crystal	symmetry	theory	result	lab value
Ge3Sc2Se2Te4	R3m	optPBE-vdW	density of states within about 0.4 eV of the Fermi level 0.223 states/eV per atom	-
Rb2VMnF6	Fm-3m, #225	MACE-MPA-0 (machine-learned potential)	shear modulus (Hill average) 32.65 GPa; Young's modulus (Hill average) 81.80 GPa; elastic constant C11 99.16 GPa; elastic constant C12 33.10 GPa; elastic constant C44 32.40 GPa; Poisson's ratio (Hill average) 0.253	-
Be2Zn3STe4	R3m, #160	DFT-PBEsol	energy of formation -0.40 eV per atom	-
TiZn	P4/mmm	DFT (r2SCAN)	lattice constant a 2.811 Å; lattice constant c 3.882 Å; density 6.129 g/cm³; mean distance to the nearest neighbour 2.778 Å; mean distance from Ti to its 12 nearest neighbours 2.789 Å	-
Rb2LaBiS4	P2/m, #10	SevenNet-l3i5 (machine-learned potential)	shear modulus (Hill average) 19.36 GPa; Young's modulus (Hill average) 49.43 GPa; Poisson's ratio (Hill average) 0.276; longitudinal speed of sound in a polycrystal 3.756 km/s; transverse speed of sound in a polycrystal 2.088 km/s; elastic Debye temperature 222.2 K	-
PbB2S4	I422	DFT-PBEsol	mean electronic relative permittivity 8.006; long-wavelength refractive index (mean over directions) 2.829; birefringence (extraordinary less ordinary index) -0.094	-
rock-salt GaN	Fm-3m	hybrid DFT (HSE06)	computed band gap 1.94 eV	GaN (wurtzite, P63mc): band gap = 3.44 eV (300 K)
Zn3SeS2	Cc, #9	DFT (r2SCAN)	energy of formation -0.94 eV per atom	-